Calculated properties

Calculations on the recoil ejection of HfBr3 from the surface of a-HfO2 with 6.7 OH per nm², modified by swapping OH for Br at 6.7 per nm² (collective outward surface-normal recoil of 10.58 eV on HfBr3 with its co-shared ligands, 2 Hf-O and 1 Br-Hf substrate bonds, Hf 2.07 Å below the highest atom, 1.19 nm² cell, 0 K, one trajectory, ejecta = kicked atoms and ligands that came along, less those that separated) with r²SCAN molecular dynamics (remark: a learned potential made the glass) yield a kinetic energy of the leaving fragment in the normal direction, t = 236.04 fs of 2.50 eV and a kinetic energy of the leaving fragment in the normal direction, t = 281.03 fs of 2.23 eV. Calculations on the recoil ejection of Si from the surface of reconstructed amorphous Si3N4 with NH2 and NH, plus 3.4 HF per nm² (kick along the outward normal to the Si atom and not to its ligands, which has 3 Si-N and 1 Si-F bonds to the surface or its ligands and lies 2.02 Å below the highest atom, 1.16 nm² cell at 0 K, one trajectory after a recoil of 19.0 eV, the departing fragment being the kicked atoms with any ligands that hung on them, less any that have broken away) with r²SCAN molecular dynamics (remark: a learned potential made the glass) yield a kinetic energy of the leaving fragment in the normal direction, t = 11.15 fs of 5.88 eV, a kinetic energy of the leaving fragment in the normal direction, t = 23.89 fs of 4.44 eV, a kinetic energy of the leaving fragment in the normal direction, t = 38 fs of 3.52 eV, a kinetic energy of the leaving fragment in the normal direction, t = 54.08 fs of 2.73 eV, a kinetic energy of the leaving fragment in the normal direction, t = 72.73 fs of 2.15 eV and a kinetic energy of the leaving fragment in the normal direction, t = 91.89 fs of 1.87 eV.